Computed values

[r2SCAN] elemental silver (Ag) (Fm-3m, no. 225), O_i: relaxation volume in a 216-site supercell = 14.0 Å3, distance from the point-defect atom to the closest silver atom = 2.25 Å, net atomic charge of the O defect atom from Bader analysis = -1.06 e
[PBE0-D3(BJ)/SMD//B3LYP-D4 with 12 explicit outer waters] formation of [Cu(C2O4)(OH)]²⁻(aq) and H⁺(aq) from [Cu(C2O4)(H2O)]⁻(aq), ligand, in any protonation state: oxalate (remark: the same calculation in ωB97M-V/SMD missed its lab check; the method's mean absolute error on like measurements is 2.2 log units): −log Ka at 25 °C = 9.1
[r2SCAN] reduced-density amorphous InGaZnO4 (ρ = 4.75 g cm⁻³), Zn atom (bonded to 4 O; 3.96 Å from the defect) at an O vacancy holding two H (charge 0; as two H on metals; the missing O was bonded to 2 In and 1 Ga; nearest metals Ga at 1.7 Å, In at 2.0 Å, In at 2.4 Å, Ga at 3.3 Å and Zn at 3.8 Å) (remark: such values missed their lab check; a learned potential made the glass): C_Q(⁶⁷Zn) = -18.0 MHz, quadrupolar asymmetry parameter ηQ = 0.34
[r2SCAN+rVV10] pristine Pt(111), reaction Ru(tmm)(CO)3 → C7H5O3Ru* + H* (by C-H scission; Ru(tmm)(CO)3 = tricarbonyl(trimethylenemethane)ruthenium) at a full inhibitor layer of (dimethylamino)trimethylsilane (bound by SiMe3(NMe2) → SiC5H14N* + ½ H2; 1.8 per nm²), A = 1.67 nm² per cell (remark: the inhibitors move aside, over an unknown barrier): net Bader charge of the reacting C atom at the TS = -0.21 e, net Bader charge of the reacting H atom at the TS = 0.05 e